Calculated properties

When H adatom on Al-precovered (17.1 per nm²), Al-terminated Al$_{3}$Ti(110) (1.4 nm² cell) is calculated with optB88-vdW//rev-vdW-DF2 (remark: the same calculation in rev-vdW-DF2 missed its lab check on clean surfaces), the H$_{2}$(g)-referenced formation energy is 0.05 eV and the weakening of adsorption relative to the clean surface (positive if weaker) is 0.19 eV.

We ran r²SCAN on C on Si's site near the interface of nitrided SiO2 on the polar faces of 4H-SiC (0.9 Å into the amorphous SiO2 from interface 2, the C face, (000-1), of 4H-SiC against nitrided SiO2, at a site bonded to 1 C + 3 O, Fermi level at the VBM of 4H-SiC, against graphite and Si) (remark: one site in one model; includes a wider rearrangement of the stack; not converged with the cell's size; not checked against measurements) and found that its formation energy (q = +2) is 6.55 eV.